Computed values

r2SCAN gives SrAlInSnO6 (R3, rhombohedral) an effective mass of electrons of 0.28 m0.
r2SCAN+D4 gives RbKNa2MgZn3P4 (Cm) an effective mass of electrons of 0.18 m0.
SCAN gives aluminum niobate (Cmmm, orthorhombic) an effective mass of electrons of 0.92 m0.
PBEsol predicts that PbCd4Se5 (I-4, tetragonal) has an effective mass of electrons of 2.39 m0.
PBEsol predicts that ordered In0.2Ga0.2Al0.6P (Imm2, orthorhombic) (remark: doubtful) has an effective mass of electrons of 0.34 m0.
WC gives Cs3AuBr2 (I4/mmm) an effective mass of electrons of 0.50 m0.
PBEsol gives BGa2As2Sb (P3m1) an effective mass of electrons of 0.20 m0.
TM predicts that HgInPS (R3m, rhombohedral) (remark: doubtful: the gap is so narrow that the bands may be inverted) has an effective mass of electrons of 0.04 m0.
TASK gives RbMgInCl6 (P312, trigonal) an effective mass of electrons of 1.80 m0.
r2SCAN gives Ba2BiNbO6 (C2/m, monoclinic) an effective mass of electrons of 0.53 m0.
TM predicts that Ag2AsOF5 (Imm2, orthorhombic) has an effective mass of electrons of 0.50 m0.
LAK gives rubidium tetrachloropalladate (P4/mmm, tetragonal) (remark: doubtful) an effective mass of electrons of 1.17 m0.
MS1 predicts that ordered LiBa0.5Ca0.5P (P-3m1, trigonal) has an effective mass of electrons of 0.51 m0.
r2SCAN+D3(BJ) predicts that AgAuBr4 (C2/c, monoclinic) has an effective mass of electrons of 0.81 m0.
r2SCAN predicts that ordered Sc0.25In0.5Al0.25N (R-3m, rhombohedral) has an effective mass of electrons of 0.56 m0.
LDA gives NaLi2As (R3m, rhombohedral) (remark: doubtful: the gap is so narrow that the bands may be inverted) an effective mass of electrons of 0.10 m0.